r2SCAN gives RbNbMoO₆ in R3m a density of 4.85 g/cm³, an energy above competing phases of 116 meV/atom and a cohesive energy of 5.70 eV/atom.
r²SCAN+rVV10 gives TlPbLaCl₆ in Imm2 a density of 4.87 g/cm³ and a cohesive energy of 3.94 eV/atom.
r2SCAN gives BaNi9P5 in P63/mmc a density of 6.96 g/cm³, an energy above competing phases of -36 meV/atom, a cohesive energy of 4.77 eV/atom and a states at Fermi level of 0.55 per eV per atom.
r2SCAN gives ThZnPN in P4/nmm a density of 7.88 g/cm³, an energy above competing phases of 31 meV/atom and a cohesive energy of 5.22 eV/atom.
r2SCAN predicts that Na4ZnUO6 in P3112 has a density of 5.56 g/cm³, an energy above competing phases of 42 meV/atom and a cohesive energy of 4.70 eV/atom.
r2SCAN predicts that Li3Pd3InGa2Ge3 in Pbam has a density of 6.91 g/cm³, an energy above competing phases of 61 meV/atom, a cohesive energy of 3.50 eV/atom and a states at Fermi level of 0.29 per eV per atom.
r2SCAN predicts that BaMgGe4 in P6/mmm has a density of 5.35 g/cm³, an energy above competing phases of 168 meV/atom, a cohesive energy of 3.45 eV/atom and a states at Fermi level of 0.36 per eV per atom.
r²SCAN+rVV10 predicts that Cs₂PbGeBr₆ in P3̄m1 has a density of 4.65 g/cm³ and a cohesive energy of 3.09 eV/atom.